{"compound": "Zr2NbCu", "space_group": "P4/mmm", "method": "DFT-r2SCAN", "density [g/cm³]": 7.50, "states at Fermi level [per eV per atom]": 1.022}
{"compound": "NNbS", "space_group": "Pmmn", "method": "r²SCAN+D4", "density [g/cm³]": 4.41}
{"compound": "AlBeIr", "space_group": "P4/nmm", "method": "DFT-r2SCAN", "density [g/cm³]": 10.44, "energy above competing phases [meV/atom]": 200, "cohesive energy [eV/atom]": 5.47, "states at Fermi level [per eV per atom]": 0.15}
{"compound": "AlBrCl₄", "space_group": "C2/c", "method": "rev-vdW-DF2", "density [g/cm³]": 2.64, "energy above competing phases [meV/atom]": 34}
{"compound": "YThSe2", "space_group": "R-3m", "method": "DFT-r2SCAN", "density [g/cm³]": 7.93, "energy above competing phases [meV/atom]": 10, "cohesive energy [eV/atom]": 5.64, "states at Fermi level [per eV per atom]": 0.59}
{"compound": "As₂Na₂Sn", "space_group": "P4̄m2", "method": "r²SCAN+rVV10", "density [g/cm³]": 4.24, "energy above competing phases [meV/atom]": 97, "cohesive energy [eV/atom]": 2.73, "states at Fermi level [per eV per atom]": 0.15}
{"compound": "Cl₄K₂Mg", "space_group": "I4/mmm", "method": "DFT-r2SCAN", "density [g/cm³]": 2.13, "energy above competing phases [meV/atom]": 9}
{"compound": "ordered CaMg₀.₅Hg₀.₅", "space_group": "Fm3̄m", "method": "DFT-PBEsol", "density [g/cm³]": 4.64, "states at Fermi level [per eV per atom]": 0.72}
{"compound": "CoF₆LiRb₂", "space_group": "P3̄m1", "method": "r²SCAN+U", "density [g/cm³]": 4.01, "energy above competing phases [meV/atom]": 12}
{"compound": "Hf₂MoSi₂", "space_group": "P4/mbm", "method": "DFT-r2SCAN", "density [g/cm³]": 10.19, "cohesive energy [eV/atom]": 6.35, "states at Fermi level [per eV per atom]": 0.271}
{"compound": "C₃CoN₃Sr₃", "space_group": "P6₃/m", "method": "DFT-r2SCAN", "density [g/cm³]": 3.78, "energy above competing phases [meV/atom]": -100, "cohesive energy [eV/atom]": 5.47}
{"compound": "Cl₄ORbTa", "space_group": "Pmn2₁", "method": "r²SCAN+rVV10", "density [g/cm³]": 4.14, "energy above competing phases [meV/atom]": 14, "cohesive energy [eV/atom]": 4.65}
{"compound": "pharmacolite (CaHAsO₄·2H₂O)", "method": "r²SCAN+rVV10", "density [g/cm³]": 2.84, "energy above competing phases [meV/atom]": 1, "cohesive energy [eV/atom]": 4.22, "experiment": "density 2.6 g/cm³ (pharmacolite)"}
{"compound": "LiRhGeO4", "space_group": "Imma", "method": "DFT-r2SCAN", "density [g/cm³]": 5.63, "energy above competing phases [meV/atom]": -58, "cohesive energy [eV/atom]": 4.86, "experiment": "LiRhGeO4 (spinel): density 5.55 g/cm³ (X-ray density)"}
{"compound": "Hg2InNbF6", "space_group": "P3", "method": "r²SCAN+rVV10", "density [g/cm³]": 6.69, "energy above competing phases [meV/atom]": 45, "cohesive energy [eV/atom]": 4.00, "states at Fermi level [per eV per atom]": 0.07}
{"compound": "Bi₂HgPb₅", "space_group": "I4/mmm", "method": "DFT-r2SCAN", "density [g/cm³]": 11.18, "energy above competing phases [meV/atom]": 35, "cohesive energy [eV/atom]": 2.35, "states at Fermi level [per eV per atom]": 0.49}
{"compound": "elpasolite Cl₆Cs₂KSc", "method": "r²SCAN+rVV10", "density [g/cm³]": 2.96, "energy above competing phases [meV/atom]": -5, "cohesive energy [eV/atom]": 3.94}
{"compound": "Na5(HPO4)(PO4)", "space_group": "Pmn21", "method": "DFT-r2SCAN", "density [g/cm³]": 2.40, "energy above competing phases [meV/atom]": 43, "cohesive energy [eV/atom]": 4.56}
{"compound": "LiPt", "space_group": "P6₃/mmc", "method": "DFT-r2SCAN", "density [g/cm³]": 12.35, "cohesive energy [eV/atom]": 4.27, "states at Fermi level [per eV per atom]": 0.28}
{"compound": "BaH₇NaOs", "space_group": "P1", "method": "DFT-r2SCAN", "density [g/cm³]": 4.64, "cohesive energy [eV/atom]": 3.21}
{"compound": "Ba2ZrSnO6", "space_group": "P4/mmm", "method": "DFT-r2SCAN", "density [g/cm³]": 6.66, "energy above competing phases [meV/atom]": 8, "cohesive energy [eV/atom]": 6.05}
{"compound": "K2O", "space_group": "P4/nmm", "method": "DFT-r2SCAN", "density [g/cm³]": 2.51, "cohesive energy [eV/atom]": 2.61, "experiment": "K2O (Fm-3m): density 2.33 g/cm³ (298 K), cohesive energy 791 kJ/mol (atomization energy of the solid, per formula unit)"}
{"compound": "rock-salt SnP", "space_group": "Fm-3m", "method": "DFT-r2SCAN", "density [g/cm³]": 5.81, "cohesive energy [eV/atom]": 3.32, "states at Fermi level [per eV per atom]": 0.30, "experiment": "density 5.86 g/cm³ (NaCl type, high-pressure phase quenched to ambient, powder X-ray diffraction)"}
{"compound": "S₂ScY₃", "space_group": "P4mm", "method": "DFT-r2SCAN", "density [g/cm³]": 4.27, "energy above competing phases [meV/atom]": 20, "cohesive energy [eV/atom]": 5.21, "states at Fermi level [per eV per atom]": 0.64}
{"compound": "Be₃Ir", "space_group": "Pm3̄n", "method": "DFT-r2SCAN", "density [g/cm³]": 9.21, "energy above competing phases [meV/atom]": 254, "states at Fermi level [per eV per atom]": 0.42}
{"compound": "Cu₄Te₄Tl", "space_group": "C2/m", "method": "r²SCAN+rVV10", "density [g/cm³]": 6.95, "energy above competing phases [meV/atom]": 15, "cohesive energy [eV/atom]": 3.33, "states at Fermi level [per eV per atom]": 0.34}
{"compound": "Cl₄In₂Sr", "space_group": "I4̄2d", "method": "r²SCAN+rVV10", "density [g/cm³]": 3.93, "energy above competing phases [meV/atom]": 65, "cohesive energy [eV/atom]": 3.55}
{"compound": "YTeSe", "space_group": "Cmcm", "method": "r²SCAN+rVV10", "density [g/cm³]": 5.88, "energy above competing phases [meV/atom]": 46, "cohesive energy [eV/atom]": 4.84, "states at Fermi level [per eV per atom]": 0.15}
{"compound": "barium hydride iodide (BaHI)", "space_group": "P6̄m2", "method": "r²SCAN+rVV10", "density [g/cm³]": 5.02, "energy above competing phases [meV/atom]": 48, "cohesive energy [eV/atom]": 3.41, "experiment": "BaHI (PbClF type, P4/nmm): density 4.8 g/cm³ (298 K)"}
{"compound": "GaMoTi₂", "space_group": "Fm3̄m", "method": "r²SCANh", "density [g/cm³]": 7.01}
{"compound": "Fe2P-type GePd₂", "method": "DFT-r2SCAN", "density [g/cm³]": 10.50, "cohesive energy [eV/atom]": 4.55, "states at Fermi level [per eV per atom]": 0.21, "experiment": "density 10.69 g/cm³ (Fe2P type, X-ray density)"}
{"compound": "Nb₂TcTi₃", "space_group": "Cmmm", "method": "DFT-r2SCAN", "density [g/cm³]": 7.09, "energy above competing phases [meV/atom]": 72, "cohesive energy [eV/atom]": 5.67, "states at Fermi level [per eV per atom]": 1.25}